Computed values

Crystal  Symmetry  Case  Method  Remark  Result
tetragonal CuMnSb  #119  biaxially strained by +2% in the (100) plane  PBE  doubtful: the average over energy may be far from the value at the Fermi level itself, and can even change the other way  D(E) averaged from about 0.4 eV below to about 0.4 eV above EF 0.368 states/eV per atom
hexagonal ZnIn2SnO6  #187  at a pressure of 5 GPa  PBE  -  V/N 13 A^3/atom
cubic CuPtInPb  #216  lattice fixed to that of LiPtInPb  SCAN  -  D(E) averaged from about 0.2 eV below to about 0.2 eV above EF 0.543 states/eV per atom; average electron speed at the Fermi level 7.445 10⁵ m/s
cubic NbWCo4  #216  -  SevenNet-0 (machine-learned potential)  -  incompressibility 234 GPa
tetragonal TiAl (titanium aluminide)  #129  -  MEAM (force field)  -  wavenumber of the lowest-lying optical phonon at the Brillouin zone centre (negative if imaginary) 89.08 1/cm
orthorhombic CoNi2B3  #38  -  PBE  -  ΔEf -0.3 eV atom⁻¹
tetragonal AgBi2  #139  -  PET-MAD-S 1.6 (machine-learned potential)  -  V/N 27 A^3/atom
tetragonal Pb2ScNbO6 (lead scandium niobate)  #123  -  PBEsol  -  V/N 13 A^3/atom
Sc3Ge2Cl  P-3m1  -  rSCAN  -  D(E) averaged from about 0.2 eV below to about 0.2 eV above EF 0.232 states/eV per atom
PbZnTe2  -  2D slab, biaxial strain ε∥ = +1%  revPBE+D3(BJ)  -  ΔE vs. the undeformed cell 1.470 meV per atom; mean normal membrane stress (tension positive) 0.583 N/m
WMoSSe3  P3m1  -  rev-vdW-DF2  -  V/N 20 A^3/atom
rhombohedral Na2Sn2O3  #166  -  PBE  -  elastic stiffness coefficient c13 9.94 GPa; elastic stiffness coefficient c33 71.89 GPa; elastic stiffness coefficient c44 13.97 GPa; νH 0.245; longitudinal sound velocity vl (polycrystalline) 3.976 km/s; aggregate shear-wave velocity VS 2.311 km/s
rhombohedral Zr3CN  #161  under biaxial strain of +3% in the (0001) plane, other dimensions fixed  PBEsol  -  D(E) averaged from about 0.2 eV below to about 0.2 eV above EF 0.783 states/eV per atom; ΔE vs. the undeformed cell 35.96 meV per atom; avg. in-plane stress (+ = tension) 12.55 GPa
monoclinic Fe5SnN6  #12  -  PBEsol  -  D(E) averaged from about 0.4 eV below to about 0.4 eV above EF 0.899 states/eV per atom; degree of spin polarisation around EF -56.14 %; highest spin moment of any atom 2.974 μ_B
monoclinic Ga3PAs2  #8  uniaxial [010] strain of -1%  PBE  -  wavenumber of the lowest-lying optical phonon at the Brillouin zone centre (negative if imaginary) 64.92 1/cm
orthorhombic Pt2GeSi  #26  -  PBEsol  -  V/N 16 A^3/atom